Computed values

MoPtAl2 (P4/mmm), using the MoCuAl2 cell parameters
functional: HISS
density of states within about 0.2 eV of the Fermi level: 0.190 states/eV per atom
mean Fermi velocity: 5.855 10⁵ m/s

Zr2S (P63/mmc), -1.5% axial strain in the [0001] direction
functional: DFT-LDA
density of states within about 0.2 eV of the Fermi level: 0.385 states/eV per atom
energy relative to the unstrained cell: 2.865 meV/atom
uniaxial stress, positive in tension: -3.433 GPa

B19 WIr (Pmma), -1.5% biaxial strain in the (100) plane
functional: HSE06 hybrid DFT
density of states within about 0.2 eV of the Fermi level: 0.471 states/eV per atom
mean Fermi velocity: 6.706 10⁵ m/s
energy relative to the unstrained cell: 15.86 meV/atom
mean in-plane stress, positive in tension: -12.09 GPa

Cu2ZnPbSe4 (I-4), 2 GPa
functional: r2SCAN-L
density of states within about 0.2 eV of the Fermi level: 0.277 states/eV per atom

Pd2CuIn (P4/mmm)
functional: r2SCAN meta-GGA
density of states within about 0.2 eV of the Fermi level: 0.214 states/eV per atom
mean Fermi velocity: 6.696 10⁵ m/s
Drude plasma energy (mean over directions): 5.039 eV
Drude plasma energy (in the basal plane): 4.408 eV
Drude plasma energy (along c): 6.108 eV
resistivity times mean free path, ρλ (mean over directions): 17.29 10⁻¹⁶ Ω m²

Ni3SnN (Pm-3m), ε_biax = +1.5% in the (111) plane
functional: BLYP
density of states within about 0.2 eV of the Fermi level: 0.888 states/eV per atom
energy relative to the unstrained cell: 1.945 meV/atom
mean in-plane stress, positive in tension: 1.743 GPa

Si3C2 (Cm), ε_biax = -1.6% in the (001) plane
functional: DFT-LDA
density of states within about 0.2 eV of the Fermi level: 0.143 states/eV per atom

AgCuSn (P-6m2), on the lattice of AgCuGa
functional: DFT-LDA
density of states within about 0.2 eV of the Fermi level: 0.232 states/eV per atom
mean Fermi velocity: 9.228 10⁵ m/s

ScZrRuPt (F-43m)
functional: DFT (PBEsol)
density of states within about 0.2 eV of the Fermi level: 0.738 states/eV per atom
mean Fermi velocity: 4.459 10⁵ m/s

VZn3 (P63/mmc)
functional: vdW-DF-cx
density of states within about 0.2 eV of the Fermi level: 0.557 states/eV per atom
spin polarisation near the Fermi level: 22.46 %
largest spin moment on one atom: 0.794 μB

Hf3CN2 (Immm), on the lattice of Ti3CN2
functional: HSE06 hybrid DFT
density of states within about 0.2 eV of the Fermi level: 0.180 states/eV per atom

RuCu2Al4 (I4/mmm)
functional: DFT-LDA
density of states within about 0.2 eV of the Fermi level: 0.470 states/eV per atom

K3ZnF6 (P-1), -1.5% biaxial strain in the (001) plane
functional: r2SCAN meta-GGA
remark: doubtful: a missing or small moment may come from starting with too little spin, or none
density of states within about 0.2 eV of the Fermi level: 1.007 states/eV per atom

ScGe2 (Cmcm)
functional: HSE06 hybrid DFT
density of states within about 0.2 eV of the Fermi level: 0.332 states/eV per atom

TaHfMo4 (P-3m1), using the TaNbMo4 cell parameters
functional: AM05
density of states within about 0.2 eV of the Fermi level: 0.710 states/eV per atom

Pt2CdB (P-3m1)
functional: vdW-DF-cx
density of states within about 0.2 eV of the Fermi level: 0.230 states/eV per atom
mean Fermi velocity: 6.713 10⁵ m/s